Computed values

[r²SCAN] Mg2Pd9Zn (space group P4/mmm, tetragonal): Vzz at the Mg nucleus = 0.02 ×10²¹ V/m², Vzz at the Zn nucleus = -0.17 ×10²¹ V/m², Zn quadrupolar asymmetry parameter ηQ = 0.00, magnitude of the Zn quadrupole coupling constant = 0.515 MHz, highest Zn NQR frequency = 0.154 MHz